Computed values

crystal  space group  system  method  remark  compression modulus [GPa]
NpSi3  P4/mmm  -  LDA  -  129
MgNb2B6  P6/mmm  -  PET-MAD-S 1.6 (machine-learned potential)  -  188
tetragonal Zr-In-Zn-Ga compound Zr8In4Zn3Ga  I4/mmm  -  PET-OMat-S (machine-learned potential)  -  93
hexagonal ScNaAsH  P6_3mc  at the lattice parameters of NaAlAsH  r2SCAN  -  50
cubic GeP2  Pa-3  -  PBEsol  -  88
Sc4SeO2  R-3m  -  SevenNet-0 (machine-learned potential)  doubtful: it relaxed to a cell whose proportions differ from the given one's by over 8%  183
tetragonal Ta-Nb compound TaNb6  I4/mmm  -  r2SCAN  -  179
RuSbP  Pmn21  -  PBEsol  -  162
cubic Nb-W compound NbW2  Fd-3m  -  PBEsol  -  262
In2BiS  P4/mmm  -  PBEsol  -  56
cubic Cr-Au compound CrAu3  Pm-3m  -  PBEsol  -  158
rhombohedral Tl2BaSe2O8  R-3m  -  SevenNet-0 (machine-learned potential)  -  13
tetragonal Mn-Fe-Pt-Ni compound MnFePtNi9  P4mm  -  SevenNet-l3i5 (machine-learned potential)  -  199
MgHgCdS3  P3m1  -  PBEsol  -  60
orthorhombic zinc mercury telluride ZnHg2Te3  Cmc2_1  -  PET-MAD-S 1.6+D3(BJ) (machine-learned potential)  -  44
tetragonal Nb-Co-Pt compound NbCo2Pt  P4/mmm  at the lattice parameters of VCo2Pt  SevenNet-0 (machine-learned potential)  -  415
orthorhombic Hg2BeSSe2  Cmc2_1  -  PBEsol  -  63
trigonal lithium lutetium arsenide Li3LuAs2  P-3m1  -  SevenNet-l3i5 (machine-learned potential)  -  58
tetragonal Sc-Co-Zn compound Sc3Co2Zn  P4/mmm  -  PBEsol  -  105
trigonal Ni-Al compound Ni5Al3  P3m1  -  r2SCAN  -  159
tetragonal Sc-Hf-Cd compound Sc3HfCd4  P4/mmm  -  HSE06  -  79
orthorhombic Cu2Cs4PSb  Amm2  -  PET-OMat-S (machine-learned potential)  -  15
rhombohedral Mo-Ru compound Mo2Ru5  R-3m  -  PBEsol  -  315
cubic SbGaO3  Pm-3m  -  MACE-MPA-0 (machine-learned potential)  -  182